r2SCAN+rVV10 predicts that Tl2Ge3Br8 (C2/m) has a formation energy per atom of -0.65 eV per atom.
r²SCAN predicts that BaSn(AsO₄)₂ (P-3) has a distance between the nearest arsenic and oxygen atoms of 1.66 angstrom, a distance between the nearest tin and oxygen atoms of 2.04 angstrom and a distance between the nearest barium and oxygen atoms of 2.97 angstrom.
r²SCAN gives La4Ni3Pd (Pmm2) an imaginary part of the dielectric constant due to interband transitions at 3 eV of 13 and an imaginary part of the dielectric constant due to interband transitions at 5 eV of 6.3.
r²SCAN predicts that Y₃RuPt₂ (Cmmm) has a 4d orbital population per Y atom (occupied states) of 2.0, an occupied Y 4d band center relative to the Fermi level of -2.78 eV, a 4d orbital population per Ru atom (occupied states) of 7.5, an occupied Ru 4d band center relative to the Fermi level of -1.82 eV, a 5d orbital population per Pt atom (occupied states) of 9.0 and an occupied Pt 5d band center relative to the Fermi level of -3.60 eV.
r²SCAN predicts that Sc₃ZrSi₈ (Pmm2) has a Bader partial charge averaged over Sc sites of 1.48 e, a Bader partial charge averaged over Zr sites of 1.45 e and a Bader partial charge averaged over Si sites of -0.73 e.
r²SCAN gives Mn6FeCo5 (Immm) an EFG tensor eigenvalue Vzz for Fe of 1.07 ×10²¹ V/m² and an asymmetry parameter of the electric field gradient at Fe of 0.12.
r²SCAN predicts that Pd₄Au₂Al (P1) has a mean atomic volume of 15.5 Å³/atom.
r²SCAN gives VFeSi (Pnma) (remark: metallic, and in good metals electrons carry most of the heat) a bulk/shear modulus ratio of 1.95, a longitudinal sound velocity vL of 6.93 km s⁻¹, a transverse acoustic velocity of 3.82 km s⁻¹, a mean sound speed of 4.26 km s⁻¹, a Debye temperature of 548 K and a minimum phonon thermal conductivity of 1.5 W/m·K.
r²SCAN gives BaBiO3 (C2/m) an imaginary part of the dielectric constant due to interband transitions at 0.5 eV of 0.04, an imaginary part of the dielectric constant due to interband transitions at 0.75 eV of 1.7, an imaginary part of the dielectric constant due to interband transitions at 1 eV of 2.4, an imaginary part of the dielectric constant due to interband transitions at 1.25 eV of 2.7, an imaginary part of the dielectric constant due to interband transitions at 1.5 eV of 4.2 and an imaginary part of the dielectric constant due to interband transitions at 2 eV of 4.3.
r2SCAN+rVV10 gives Bi₂Cu₂ScO₄S₂ (I4/mmm) an unscreened Drude plasma energy of 1.76 eV, a smallest principal value of unscreened ħω_p of 0.49 eV, a first (lowest) plasmon energy of 1.00 eV, a width Δ(ħω) of the transparency band above the plasmon of 0.49 eV, an αs (opaque sample) of 74 % and a VLT (10 nm film) of 70 %.
r²SCAN predicts that Bi2MgZrO6 (R3) has a 6s orbital population per Bi atom (occupied states) of 1.8, a centre of gravity of the occupied Bi 6s states with respect to the top of the valence band of -8.11 eV, a 6p orbital population per Bi atom (occupied states) of 1.3, a centre of gravity of the occupied Bi 6p states with respect to the top of the valence band of -3.44 eV, a 4d orbital population per Zr atom (occupied states) of 1.8 and a centre of gravity of the occupied Zr 4d states with respect to the top of the valence band of -3.23 eV.
r²SCAN gives Y₂IrCu (P4/mmm) an average atomic basin volume of yttrium from Bader analysis of 15.0 Å³, an average atomic basin volume of iridium from Bader analysis of 29.2 Å³ and an average atomic basin volume of copper from Bader analysis of 21.7 Å³.
r2SCAN+rVV10 gives KGdSe₄ (P4/nbm) an EFG tensor eigenvalue Vzz for K of -0.83 ×10²¹ V/m², an asymmetry parameter of the electric field gradient at K of 0.00, a K quadrupolar coupling magnitude of 1.21 MHz, a position of the highest-frequency peak in the potassium NQR spectrum of 0.604 MHz, an EFG tensor eigenvalue Vzz for Gd of 2.85 ×10²¹ V/m² and an asymmetry parameter of the electric field gradient at Gd of 0.00.
r²SCAN gives the 193Ir Mössbauer spectrum of BaIr2GaAs (I4mm) an isomer shift (IS) at the Ir site relative to Ir metal of -0.75 mm/s.
r²SCAN predicts that NaTlTiO3 (C2/c) has a formation energy per atom of -2.35 eV per atom.
r²SCAN predicts that K2Ag2GeS4 (Fddd) has a Bader partial charge averaged over K sites of 0.84 e, a Bader partial charge averaged over Ag sites of 0.35 e, a Bader partial charge averaged over Ge sites of 1.37 e and a Bader partial charge averaged over S sites of -0.94 e.
HSE gives Sr₃Ga₃Ge₂SbO₁₄ (P321) a calculated minimum direct band gap of 5.15 eV, a calculated band-gap energy (incl. SOC) of 5.04 eV and a calculated spin-orbit-corrected direct band-gap energy of 5.16 eV.
r²SCAN gives Sc₃TiGa₁₂ (P4/mmm) a 4p orbital population per Ga atom (occupied states) of 2.1 and an occupied Ga 4p band center relative to the Fermi level of -4.08 eV.
r²SCAN gives NbNiB₂ (Pnma) a formation energy per atom of -0.66 eV per atom.
r²SCAN predicts that Ca₂Pt₆Ge (C2/m) has an EFG tensor eigenvalue Vzz for Ca of 0.88 ×10²¹ V/m², an asymmetry parameter of the electric field gradient at Ca of 0.07, a Ca quadrupolar coupling magnitude of 0.864 MHz, a position of the highest-frequency peak in the calcium NQR spectrum of 0.185 MHz, an EFG tensor eigenvalue Vzz for Ge of -8.59 ×10²¹ V/m² and an asymmetry parameter of the electric field gradient at Ge of 0.22.
r2SCAN shifted to the HSE06 gap gives K₂HBO₂ (Cmc2₁) a zero-frequency electronic refractive index of 1.57, a high-frequency relative permittivity of 2.48, a real part of the complex refractive index at 589 nm of 1.59, an optical anisotropy Δn in the long-wavelength limit of 0.052, an optical birefringence at 589 nm of 0.054 and an Abbe no. of 46.
r2SCAN+rVV10 predicts that BaCu₂Sb₄ (Fddd) has a Bader partial charge averaged over Ba sites of 1.40 e, a Bader partial charge averaged over Cu sites of -0.06 e and a Bader partial charge averaged over Sb sites of -0.32 e.
r²SCAN predicts that YScCTe (P-3m1) has a Bader partial charge averaged over Y sites of 1.79 e, a Bader partial charge averaged over Sc sites of 1.72 e, a Bader partial charge averaged over C sites of -2.25 e and a Bader partial charge averaged over Te sites of -1.25 e.
r²SCAN gives Cs₂Pt(IO₃)₆ (R-3) an electron effective mass in the ab plane of 14 m_e and a me* along c of 15 m_e.
r2SCAN+rVV10 predicts that C14H10O5 (C2/c) has a me* along b of 2.9 m_e and a me* along c of 4.1 m_e.
r2SCAN+U+rVV10 shifted to the HSE06 gap predicts that Pb₃VBr₈ (R-3m) has a n(E ⊥ c) at 589 nm of 2.25 and a n (E ∥ c, λ = 589 nm) of 2.14.
r²SCAN gives Cs₃CaHg₂F₉ (P-3m1) a formation energy per atom of -2.71 eV per atom.
r²SCAN gives YHfN₂ (R-3m) an EFG tensor eigenvalue Vzz for Y of -3.41 ×10²¹ V/m², an asymmetry parameter of the electric field gradient at Y of 0.00, an EFG tensor eigenvalue Vzz for Hf of 3.50 ×10²¹ V/m², an asymmetry parameter of the electric field gradient at Hf of 0.00, a Hf quadrupolar coupling magnitude of 285 MHz and a position of the highest-frequency peak in the hafnium NQR spectrum of 61.1 MHz.
r2SCAN+rVV10 predicts that C₁₁H₁₄N₂O₅ (P-1) has a mean atomic volume of 9.1 Å³/atom.
HSE gives NdMn2O5 (Pbam) (remark: 4f levels left out) a calculated E_gap of 3.11 eV.
r2SCAN+rVV10 gives K4PoSe (P4/mmm) a mean atomic volume of 42.0 Å³/atom.
r²SCAN predicts that CaRhPtGa₂ (I-4m2) has an average atomic basin volume of calcium from Bader analysis of 13.7 Å³, an average atomic basin volume of rhodium from Bader analysis of 20.6 Å³, an average atomic basin volume of platinum from Bader analysis of 23.8 Å³ and an average atomic basin volume of gallium from Bader analysis of 16.6 Å³.